{"formula": "SiGe", "sg": "Pmm2", "case": "+2.4% biaxial strain in the (001) plane", "xc": "PBE", "lattice constant a [Å]": 4.056, "lattice constant b [Å]": 8.117, "lattice constant c [Å]": 5.489, "density [g/cm³]": 3.702, "mean distance to the nearest neighbour [Å]": 2.424, "shortest distance from Ge to its first shell of neighbours [Å]": 2.436}
{"formula": "ZnIn2S4", "sg": "Fmm2", "xc": "r²SCAN", "energy relative to the I-4 order [meV/atom]": -1.738}
{"formula": "VTiCN", "sg": "R3m", "xc": "r2SCAN+rVV10", "density of states within about 0.2 eV of the Fermi level [states/eV per atom]": 0.397, "mean Fermi velocity [10⁵ m/s]": 4.507}
{"formula": "Mg4H7F", "sg": "Amm2", "xc": "LDA", "hole mass (harmonic mean over directions) [m_e]": 1.256}
{"formula": "Hf4SO7", "sg": "P1", "case": "-1% uniaxial strain along [010]", "xc": "LDA", "lattice constant a [Å]": 5.115, "lattice constant b [Å]": 5.096, "lattice constant c [Å]": 5.342, "density [g/cm³]": 10.37, "mean distance to the nearest neighbour [Å]": 2.082, "shortest distance from Hf to its first shell of neighbours [Å]": 1.983}
{"formula": "ZrTiSe4", "sg": "P-4m2", "xc": "PBE", "remark": "doubtful", "density of states within about 0.2 eV of the Fermi level [states/eV per atom]": 0.113}
{"formula": "ZnK4CSe", "sg": "R3m", "case": "-1% biaxial strain in the (0001) plane", "xc": "LDA", "volume [Å³ per atom]": 27.9}
{"formula": "SnSi3CGe3", "sg": "Amm2", "xc": "PET-OMat-S (machine-learned potential)", "volume [Å³ per atom]": 19.3}
{"formula": "Sr2HfRuO6 (strontium hafnium ruthenium oxide)", "sg": "P4/mcc", "xc": "HSEsol", "calculated band gap [eV]": 0.00}
{"formula": "Ge3Si", "sg": "P-4m2", "xc": "PBE", "bulk modulus [GPa]": 68}
{"formula": "Li2TiWF12", "sg": "R-3m", "case": "-3% biaxial strain in the (0001) plane", "xc": "LDA", "calculated smallest direct gap [eV]": 2.033}
{"formula": "ordered Mg0.5Cd0.5PbO2", "sg": "I4mm", "xc": "rVV10", "volume [Å³ per atom]": 18.3}